Calculated properties

## Sc3TaO7 in Cmcm
HSE06 results
calculated energy gap: 4.73 eV

## VMnCoRu in F-43m
r2SCAN results
interband part of Im ε(ω) at a photon energy of 3 eV: 24
interband part of Im ε(ω) at a photon energy of 5 eV: 8.7

## La2Pt4In3Ge in P-4m2
r2SCAN results
n(In 5s) per atom summed over filled states: 1.2
centre of gravity of the occupied In 5s states with respect to the Fermi energy: -6.13 eV
n(In 5p) per atom summed over filled states: 2.1
centre of gravity of the occupied In 5p states with respect to the Fermi energy: -3.08 eV
n(Ge 4s) per atom summed over filled states: 1.4
centre of gravity of the occupied Ge 4s states with respect to the Fermi energy: -8.75 eV

## CsBiHgCl6 in P312
r2SCAN shifted to the HSE06 gap+SOC results
E_onset (direct absorption, α = 1/μm): 4.07 eV
calculated absorption onset relative to the band gap: 0.04 eV
E_onset (direct absorption, α = 10/μm): 4.09 eV
absorption coefficient at 589 nm from direct transitions: 0.00 per μm
maximum theoretical PV efficiency for a 0.5-micrometer-thick absorber (direct absorption only): 0.0 %

## Y3PtGa5 in P-62m
r2SCAN results
n(Ga 4p) per atom summed over filled states: 2.3
centre of gravity of the occupied Ga 4p states with respect to the Fermi energy: -2.98 eV

## YSc2Fe in P21/m
r2SCAN results
net magnetization: 0.00 μB per atom

## YRhZnGe2 in I-4m2
r2SCAN results
interband part of Im ε(ω) at a photon energy of 3 eV: 13
interband part of Im ε(ω) at a photon energy of 5 eV: 10

## ZnF3 in Pm-3m
r2SCAN results
remark: metallic, and in good metals electrons carry most of the heat
ratio of bulk modulus to shear modulus: 2.35
longitudinal wave speed c_L: 6.30 km/s
shear wave velocity: 3.28 km/s
mean sound speed: 3.67 km/s
Debye temperature T_D: 457 K
κ_min: 1.3 W/(m·K)